compound  space group  case  theory  remark  e²qQ/h of ²⁷Al [MHz]  Voronoi spin population of the atom [electrons]
wurtzite AlN  P63mc  Ge on Al's site next to Hf on Al's site, charge +1, spin 1/2, about C1 symmetry, nucleus: Al with 4 N at 1.88 to 1.90 Å, 5.3 Å from the atom with the most spin  PBEsol on HSE06 geometries  this charge is never the stable one  2.60  0.006